* 4H-SiC in P63mc, Cl on C's site next to N on C's site, 4H polytype, charge -1, spin 1/2, on the hexagonal site of C and the hexagonal site of C, about C1 symmetry, nucleus: Cl with 2 Si at 2.14 to 2.43 Å, part of the defect, 2.43 Å from the atom with the most spin: hybrid DFT (HSE06) (remark: the isotropic part lacks core polarization; in a test radical the isotropic part was over 25% off the all-electron value) principal ³⁵Cl hyperfine value (smallest in size) 38.3 MHz, principal ³⁵Cl hyperfine value (middle in size) 38.4 MHz, principal ³⁵Cl hyperfine value (largest in size) 47.6 MHz
* β-Ga2O3 in C2/m, Ca on Ga's site next to Cl on O's site, charge +2, spin 1, on the Ga site with 4 O at a mean 1.84 Å and the O site with 3 Ga at a mean 1.91 Å, about C1 symmetry, nucleus: Cl with 2 Ga at 2.36 Å and 1 Ca at 2.60 Å, part of the defect, 3.13 Å from the atom with the most spin: hybrid DFT (HSE06) (remark: the isotropic part lacks core polarization; in a test radical the isotropic part was over 25% off the all-electron value) principal ³⁵Cl hyperfine value (smallest in size) -0.28 MHz, principal ³⁵Cl hyperfine value (middle in size) -0.93 MHz, principal ³⁵Cl hyperfine value (largest in size) 1.68 MHz